Simulation summary

We ran rev-vdW-DF2 on atomic H adsorbed on Al-terminated θ-CuAl2(001) precovered with 5.5 Cl per nm² (1.46 nm² cell) (remark: this method missed its lab check on clean surfaces) and found that its ΔE_form, H₂(g) reference is -0.03 eV and its coverage-induced change in adsorption energy from the clean surface (positive if weaker) is 0.06 eV.

When an In atom (bonded to 5 O; 3.70 Å from the defect) at an O vacancy holding one H (charge -1; as H on metal; the missing O was bonded to 1 In, 1 Ga and 1 Zn; nearest metals In at 1.7 Å, Zn at 1.8 Å, Ga at 2.3 Å, In at 3.7 Å and In at 4.2 Å) in amorphous InGaZnO₄ with a low mass density of 4.75 g cm⁻³ is calculated with DFT (r2SCAN) (remark: such values missed their lab check, which had only other elements; a learned potential made the glass; metals trap two of the electrons, and in HSE06 such forms are almost never as stable as charge +1; the sign means little, as η is near 1), the C_Q (e²qQ/h) of ¹¹⁵In is -208 MHz and the EFG asymmetry parameter η is 0.90.

We ran DFT-LDA on tetragonal (P42/nmc) ZrO₂ co-doped with 3.12 at.% Gd and 3.12 at.% Nb (cation basis) (stress-free, one quasi-random Zr30GdNbO64 cell) (remark: the same calculation in r2SCAN+rVV10 missed its lab check) and found that its mean strain-clamped static permittivity, electronic plus ionic is 39.9, its lowest principal low-frequency permittivity at constant strain, electronic plus ionic is 21.4, its middle principal static relative permittivity at fixed strain is 46.2 and its largest principal static ε_r at constant strain is 52.0.

When bis(ethylcyclopentadienyl)ruthenium adsorbed on a full inhibitor layer of hexamethyldisilazane (bound by SiMe3(NHSiMe3) + H* → SiC3H9* + SiC3H11N; 2.8 per nm²), less one molecule per cell, on amorphous SiO₂ surface with an OH density of 4.1 nm⁻² (1.45 nm² cell, gas at 10 Pa) is calculated with transition-state theory on r2SCAN+rVV10 (remark: not checked against measurements; one patch of a glass that a learned potential made; the slab has a lower form; with estimated vibrations), the base-10 logarithm of the equilibrium fractional coverage of the intact adsorbate at 250 °C, without reactions is -8.0.